Calculated properties

r2SCAN meta-GGA run on Cl-substituted Si site at the coincidence heterointerface of Si-terminated CoSi2(111) with body-centered cubic Ta(110), substitution at the Si site under greatest compression, one solute per 1.22 nm², 5:8 surface-cell ratio, relative rotation 24.7°, Ta under 0.5% and -1.5% strain (remark: not checked against measurements; an idealized interface, with no sites tried inside the Ta) finished: segregation energy relative to a substitutional site in bulk CoSi2 (negative = favorable segregation) = 0.34 eV